First-principles data

HfS6SnV (Cm), 2D slab, 2-layer
functional: HSE06+D3(BJ)
largest spin moment on one atom: 1.095 μB

IrO6Sr4 (R-3c)
functional: r²SCAN
largest spin moment on one atom: 0.517 μB

CaO5V2 (P2_1/m)
functional: OFR2
largest spin moment on one atom: 0.941 μB

CdMn2Br6 (C2/m), sheet, 1 layer
functional: LDA
largest spin moment on one atom: 4.331 μB

FeO6Sr2Ta, (010)-oriented slab, around 11 Å in thickness
functional: PBEsol
remark: not the ground state
largest spin moment on one atom: 3.798 μB

chalcopyrite ZnSiP2 (I-42d), Pt substituting for Zn, 25% Pt
functional: r²SCAN
largest spin moment on one atom: 0.000 μB

Al2O3 (Pbcn), Mo substituting for Al, 12.5% Mo
functional: SCAN
remark: doubtful: differences from other cells or methods may come from unequal k-meshes, smearings or other settings
largest spin moment on one atom: 2.480 μB

F6HgRh (R-3)
functional: r²SCAN
largest spin moment on one atom: 0.643 μB

CrF5 (C2/c)
functional: rVV10
largest spin moment on one atom: 0.827 μB

GdO4Sr2 (100) (Pbam), t_film = 9.2 Å
functional: HSE06
largest spin moment on one atom: 6.841 μB

Br2Cl4K2Mn (101) (I4/mmm), t_film = 11.3 Å
functional: PBEsol
largest spin moment on one atom: 2.825 μB

CeNbO4 (C2/c), Cr substituting for Nb, 1 in 4
functional: PBEsol
remark: doubtful
largest spin moment on one atom: 2.123 μB